Computed values

uncovered (110) surface of TiO<sub>2</sub> with the rutile structure, ordered monolayer of the amine C6H7N (R-NH2 → RNH2*, R = phenyl), 3.49 × 10¹⁴ molecules/cm², 2 per cell
functional: optB88-vdW on rev-vdW-DF2 geometries
remark: not checked against measurements; sensitive to the slab's thickness
reaction energy per molecule (from the uncoated surface and the gas, negative if favourable): -1.63 eV

bare tetragonal SrTiO3(001), TiO2-ended, ordered monolayer of C6H6O (R-OH → RO* + H*, R = phenyl, H* on a surface anion), 4.95 × 10¹⁴ molecules/cm², 3 per cell
functional: rev-vdW-DF2
remark: not checked against measurements
reaction energy per molecule (from the uncoated surface and the gas, negative if favourable): -1.62 eV
reaction energy per area (from the uncoated surface and the gas, negative if favourable): -8.0 eV/nm²

bare Pt(111), ordered monolayer of the phosphonic acid C11H25O4P (R-PO(OH)2 → RPO3H* + ½ H2, R = 11-hydroxyundecyl), 3.75 molecules per nm², 1 per cell
functional: rev-vdW-DF2
remark: not checked against measurements
reaction energy per molecule (from the uncoated surface and the gas, negative if favourable): -1.77 eV
reaction energy per area (from the uncoated surface and the gas, negative if favourable): -6.6 eV/nm²
work function of the uncoated surface: 5.99 eV

uncoated TiN(100) substrate, ordered monolayer of the thiol C11H22S (R-SH → RS* + ½ H2, R = undec-10-enyl), 3.2 × 10¹⁴ molecules/cm², 2 per cell
functional: optB88-vdW on rev-vdW-DF2 geometries
remark: not checked against measurements
reaction energy per molecule (from the uncoated surface and the gas, negative if favourable): -2.42 eV

bare Ti(0001) substrate, ordered monolayer of the phosphonic acid C10H6F17O3P (R-PO(OH)2 → RPO3H* + ½ H2, R = 1H,1H,2H,2H-perfluorodecyl), 3.37 × 10¹⁴ molecules/cm², 1 per cell
functional: BEEF-vdW on rev-vdW-DF2 geometries
remark: not checked against measurements; r2SCAN+rVV10's magnetism here may be an artefact; a packing with broken molecules is lower, so the layer may not last; without spin, though the layer may be magnetic
reaction energy per molecule (from the uncoated surface and the gas, negative if favourable): -4.36 eV

pristine α-Al<sub>2</sub>O<sub>3</sub>(0001), ordered monolayer of the carboxylic acid C12H25NO2 (R-COOH → RCOO* + H*, R = 11-aminoundecyl, H* on a surface anion), 3.41 × 10¹⁴ molecules/cm², 2 per cell
functional: optB88-vdW on rev-vdW-DF2 geometries
remark: not checked against measurements
reaction energy per molecule (from the uncoated surface and the gas, negative if favourable): -3.77 eV

uncoated NiAl(110) substrate, ordered monolayer of the thiol C6H6S (R-SH → RS* + ½ H2, R = phenyl), 4.33 × 10¹⁴ molecules/cm², 2 per cell
functional: r²SCAN+rVV10 on rev-vdW-DF2 geometries
remark: not checked against measurements
reaction energy per molecule (from the uncoated surface and the gas, negative if favourable): -1.56 eV
work function of the uncoated surface: 4.86 eV

bare Au(111) substrate, ordered monolayer of the thiol C11H22S (R-SH → RS* + ½ H2, R = undec-10-enyl), 5.49 × 10¹⁴ molecules/cm², 2 per cell
functional: optB88-vdW on rev-vdW-DF2 geometries
remark: not checked against measurements; without the metal adatoms that real thiolates bind; without the herringbone reconstruction
reaction energy per molecule (from the uncoated surface and the gas, negative if favourable): -1.56 eV

uncoated AlN(10-10) substrate, ordered monolayer of the thiol C4H10S (R-SH → RS* + H*, R = butyl, H* on a surface anion), 2.59 × 10¹⁴ molecules/cm², 2 per cell
functional: rev-vdW-DF2
remark: not checked against measurements
reaction energy per molecule (from the uncoated surface and the gas, negative if favourable): -3.29 eV
reaction energy per area (from the uncoated surface and the gas, negative if favourable): -8.5 eV/nm²

bare Ir(111), ordered monolayer of the thiol C7H8S (R-SH → RS* + ½ H2, R = benzyl), 3.93 molecules per nm², 2 per cell
functional: optB88-vdW on rev-vdW-DF2 geometries
remark: not checked against measurements; a thicker slab probably binds a little more strongly
reaction energy per molecule (from the uncoated surface and the gas, negative if favourable): -2.22 eV

bare CoSi2(111), ending in a Si-Co-Si trilayer, ordered monolayer of the phosphonic acid C6H7O3P (R-PO(OH)2 → RPO3H* + ½ H2, R = phenyl), 3.28 × 10¹⁴ molecules/cm², 2 per cell
functional: rev-vdW-DF2
remark: not checked against measurements; a proton has passed between the heads, so the equation gives their average form
reaction energy per molecule (from the uncoated surface and the gas, negative if favourable): -2.22 eV
reaction energy per area (from the uncoated surface and the gas, negative if favourable): -7.3 eV/nm²

bare Al(111) substrate, ordered monolayer of the carboxylic acid C7H5F9O2 (R-COOH → RCOO* + ½ H2, R = 1H,1H,2H,2H-perfluorohexyl), 3.63 × 10¹⁴ molecules/cm², 1 per cell
functional: optB88-vdW on rev-vdW-DF2 geometries
remark: not checked against measurements; a thicker slab binds a little more weakly
reaction energy per molecule (from the uncoated surface and the gas, negative if favourable): -2.65 eV

bare rutile GeO2(110), ordered monolayer of the alcohol C12H26O (R-OH → RO* + H*, R = dodecyl, H* on a surface anion), 2.8 molecules per nm², 1 per cell
functional: r²SCAN+rVV10 on rev-vdW-DF2 geometries
remark: not checked against measurements; sensitive to the slab's thickness
reaction energy per molecule (from the uncoated surface and the gas, negative if favourable): -2.63 eV

uncoated RuAl(110) substrate, ordered monolayer of the thiol C8H18S (R-SH → RS* + ½ H2, R = octyl), 3.99 × 10¹⁴ molecules/cm², 1 per cell
functional: rev-vdW-DF2
remark: not checked against measurements; r2SCAN+rVV10's magnetism here may be an artefact
reaction energy per molecule (from the uncoated surface and the gas, negative if favourable): -2.78 eV
reaction energy per area (from the uncoated surface and the gas, negative if favourable): -11.1 eV/nm²
work function of the uncoated surface: 4.96 eV

hydroxylated wurtzite ZnO(0001), with 5.6 bridging OH per nm², ordered monolayer of the aminosilane C12H29NSi (O-H* + R-SiMe2(NMe2) → O-SiMe2R* + HNMe2, R = octyl), 2.22 molecules per nm², 2 per cell
functional: rev-vdW-DF2
remark: not checked against measurements; the polar slab has an unscreened field
reaction energy per molecule (from the uncoated surface and the gas, negative if favourable): -1.29 eV
reaction energy per area (from the uncoated surface and the gas, negative if favourable): -2.9 eV/nm²

4H-SiC(0001), with one OH on each top Si atom, ordered monolayer of the silanetriol C11H27NO3Si (O-H* + R-Si(OH)3 → O-Si(OH)2R* + H2O, R = 11-aminoundecyl), 4.88 molecules per nm², 2 per cell
functional: BEEF-vdW on rev-vdW-DF2 geometries
remark: not checked against measurements; on the hexagonally stacked one of this polytype's two terraces; the silanes aren't cross-linked
reaction energy per molecule (from the uncoated surface and the gas, negative if favourable): -0.05 eV

bare Ag(111) substrate, ordered monolayer of the alkyne C20H38 (R-C≡CH → RCC* + ½ H2, R = octadecyl), 5.56 × 10¹⁴ molecules/cm², 2 per cell
functional: rev-vdW-DF2
remark: not checked against measurements
reaction energy per molecule (from the uncoated surface and the gas, negative if favourable): -1.54 eV
reaction energy per area (from the uncoated surface and the gas, negative if favourable): -8.6 eV/nm²
work function of the uncoated surface: 4.77 eV

bare Ni(111) substrate, ordered monolayer of the alkyne C20H38 (R-C≡CH → RCC* + ½ H2, R = octadecyl), 5.5 × 10¹⁴ molecules/cm², 2 per cell
functional: r²SCAN+rVV10 on rev-vdW-DF2 geometries
remark: not checked against measurements
reaction energy per molecule (from the uncoated surface and the gas, negative if favourable): -3.46 eV
work function of the uncoated surface: 5.01 eV

bare RuO2(110), ordered monolayer of the carboxylic acid C5H10O2 (R-COOH → RCOO* + H*, R = butyl, H* on a surface anion), 3.4 molecules per nm², 2 per cell
functional: rev-vdW-DF2
remark: not checked against measurements; r2SCAN+rVV10's magnetism here may be an artefact; without spin, though the layer may be magnetic
reaction energy per molecule (from the uncoated surface and the gas, negative if favourable): -2.63 eV
reaction energy per area (from the uncoated surface and the gas, negative if favourable): -8.9 eV/nm²